Calculated properties

Calculations on Ti3S5Te (P31m, No. 157) (at the lattice parameters of Hf3S5Te) with HSE06+D3(BJ) yield a computed minimum vertical band gap of 1.086 eV.
Calculations on C8H7BrSe2 (P-1, No. 2) with HSE06+D3 yield a computed minimum vertical band gap of 1.737 eV and a directional harmonic mean hole mass ⟨1/mh*⟩⁻¹ of 1.919 m_e.
With HSE06 hybrid DFT, we obtain for FrRb2SbTe4 (I-42m) a computed minimum vertical band gap of 1.597 eV and a directional harmonic mean hole mass ⟨1/mh*⟩⁻¹ of 1.203 m_e.
With HISS, we obtain for Mn6Te5S (R3, No. 146) ([11-20] axis strained by +1.6%, remaining dimensions unchanged) a computed minimum vertical band gap of 2.032 eV and a maximum site-projected spin moment of 4.638 Bohr magnetons.